Ti₂SrC₂ in I4/mmm by optB88-vdW -> cell volume per atom 16.6 A^3/atom
rock-salt calcium telluride, (001) in-plane biaxial strain of -3.6% by DFT-PBEsol -> lowest ω_opt(Γ) (< 0 if imaginary) 141.2 1/cm, κ_l,avg (300 K) 16.75 W/(m K), κ_L perpendicular to c at 300 K 19.94 W/(m K), c-axis component of the lattice thermal conductivity tensor at 300 K 10.39 W/(m K), orientation-averaged phonon thermal conductivity at 300 K for isotopically pure material 17.64 W/(m K)
V₄Ti₂CN₅ in P3m1 by DFT-HSE06 -> magnetic moment per atom 0.23 Bohr magnetons per atom
Al₃GaN₂As₂ in P3m1 by DFT-HSE06 -> cell volume per atom 16.3 A^3/atom
Hg₂Tl₂RbCsS₄ in P2, (001) in-plane biaxial strain of +1% by DFT (LDA) -> computed minimum direct energy gap 1.383 eV
RbKAsOF₅ in Imm2 by DFT-HSE06 -> formation energy from the elements -2.43 eV atom⁻¹
wurtzite ZnO in P63mc, +1.6% biaxial strain in the (10-10) plane by PBEsol on HSE06 bands + spin-orbit coupling -> electron mobility averaged over all directions at 300 K 370.2 cm²/Vs, average electron mobility μ_e parallel to the strain plane at 300 K 365.2 cm²/Vs, mobility of electrons along the normal to the strained plane at T = 300 K 380.1 cm²/Vs; vs observed: unstrained ZnO (wurtzite, P63mc): electron mobility 200 cm²/(V s) (bulk)
Ce2Ru2Zn in Immm by DFT-PBEsol -> density of states within about 0.2 eV of the Fermi energy 1.355 states/eV per atom
CuRb₂Br₃Cl in Amm2 by DFT (LDA) (remark: not the ground state) -> largest local spin magnetic moment μ_spin 0.000 μB
CaBa in Fd3̄m, same cell size and shape as BaSr by DFT-r2SCAN (remark: doubtful: two programs disagree under PBEsol) -> λ 0.181
CuAuCa₂P₂ in P6̄m2, (101̄0) in-plane biaxial strain of -0.5% by DFT-HSE06 (remark: without LO-TO splitting) -> highest Γ-point phonon frequency 292 1/cm
CuLaBaS₄ in I4mm by DFT-HSE06 -> computed band gap 0.00 eV
Au3BiS4 in I-42m by MS1 -> cell volume per atom 24.1 A^3/atom
KB3S5 in P1 by BEEF-vdW -> elastic-constant Debye temperature T_D 280.1 K
Si₃C₂Ge in I4̄m2, (100) in-plane biaxial strain of +3% by rVV10 -> density of states within about 0.2 eV of the Fermi energy 0.153 states/eV per atom
Zn2HgSe3 in I212121 by DFT-HSE06 -> computed band gap 0.42 eV
SnCuAg in Cc, same cell size and shape as AgCuAl by DFT-PBEsol -> mean NN distance 2.626 angstrom, average distance from the Sn site to its 12 nearest neighbors 2.732 angstrom
KHBr2 in P63/mmc by DFT-PBEsol -> formation energy from the elements -1.13 eV atom⁻¹
Al₃ZnCa₂ in R3̄m by rev-vdW-DF2 -> formation energy from the elements -0.35 eV atom⁻¹
InAgGeSe₄ in I4̄, [001] axis strained uniaxially by +0.5% by AM05 -> cell volume per atom 26.2 A^3/atom
CuPdZnGa in F-43m by DFT-PBEsol -> density of states within about 0.2 eV of the Fermi energy 0.278 states/eV per atom, mean Fermi velocity ⟨v_F⟩ 11.60 10⁵ m/s, Voigt–Reuss–Hill shear modulus 27.35 GPa, E_VRH 77.37 GPa, c11 156.0 GPa, c12 148.5 GPa
Ba2SrLa3N3O3 in Cm by MACE-MPA-0+D3(BJ) (machine-learned potential) -> formation energy from the elements -2.12 eV atom⁻¹
In₅NP₃As in Imm2, [100] axis strained uniaxially by -3% by GFN1-xTB (tight binding) (remark: without LO-TO splitting) -> highest Γ-point phonon frequency 395 1/cm
TaWSe3S in Pm, -1.5% biaxial strain in the (001) plane by rVV10 (remark: doubtful: the cells may differ in a second way, such as a distortion that only some of them made, so their differences needn't come from the stated change) -> density of states within about 0.2 eV of the Fermi energy 0.602 states/eV per atom
Au₃Pt in C2/m by EAM (force field) -> lowest ω_opt(Γ) (< 0 if imaginary) 51.41 1/cm
CdI2-type silicon disulfide in P3̄m1, +3% biaxial strain in (0001), no Poisson relaxation by rVV10 -> elastic strain energy 22.26 meV per atom, mean in-plane stress σ_∥ (positive = tensile) 5.939 GPa
SnCaSe₂ in P4/mmm by WC -> computed band gap 0.00 eV
Zr3Al in Pmmn by HSEsol -> computed band gap 0.00 eV; vs observed: Zr3Al (Pm-3m): band gap 0 eV (a metal, no gap)
Al₄MgAgLa in P4/mmm by DFT-HSE06 -> cell volume per atom 21.3 A^3/atom
CdMg₆O₇ in R3̄m by DFT-PBEsol -> Voigt–Reuss–Hill shear modulus 104.9 GPa, E_VRH 257.4 GPa, c11 304.5 GPa, c12 84.22 GPa, c13 76.36 GPa
GaIn₅P₄Sb₂ in C222 by B1WC -> computed band gap 0.60 eV
Sr3BiBr3 in Pm-3m by SG4 -> c44 10.58 GPa, ν_H 0.244, isotropic aggregate V_P 3.282 km s⁻¹, speed of sound (shear waves, polycrystal) 1.910 km s⁻¹, elastic-constant Debye temperature T_D 188.1 K